Simulation summary

[rev-vdW-DF2] bare Al(111), ordered monolayer of the thiol C7H8S (R-SH → RS* + ½ H2, R = benzyl), 4.84 molecules per nm², 2 per cell (remark: this kind of calculation missed its lab check; such tilts were far too large): tail tilt ⟨θ⟩ from the surface normal = 15.5 deg
[RPBE//r2SCAN+rVV10] Ge(100)-(2×1), with one Br on each dimer atom, etch step H(g) → H (on the site's neighbour Ge), with the surface's Ge-Ge parted (the first reaction of H• near the Ge-Ge back bond of (*Ge)2(*GeBr)GeBr), 1.28 nm² cell (remark: not checked against measurements): energy change on adsorption of the intact reactant (negative if bound) = 0.08 eV, E_rxn (product minus isolated reactants) = -0.92 eV
[harmonic transition-state theory on optB88-vdW//rev-vdW-DF2] dissociation of adsorbed SiH₃N(CH₃)₂ into adsorbed N(CH₃)₂ and SiH₃ on the Si-terminated (111) surface of C54 TiSi₂ carrying 8.8 Si adatoms per nm², 1.36 nm² cell (remark: the same calculation in rev-vdW-DF2 missed its lab check on clean surfaces' barriers): log10 of the forward rate constant in s⁻¹ at 200 °C = 5.7, log10 of the forward rate constant in s⁻¹ at 300 °C = 6.8, log10 of the forward rate constant in s⁻¹ at 400 °C = 7.6, log10 of the reverse rate constant in s⁻¹ at 300 °C, per site at unit coverages = 2.9, log10 of the probability of reaction per surface impingement from the gas at 300 °C = -3.8
[LAK on r2SCAN geometries] amorphous oxide with a metal composition of In:Ga:Zn = 3:2:1, O atom (bonded to 3 In and 1 Ga at 1.98 to 2.32 Å), defect-free, quenched sample 7 (remark: such values missed their lab check; a learned potential made the glass; the sign means little, as η is near 1): NQCC C_Q for ¹⁷O = -2.35 MHz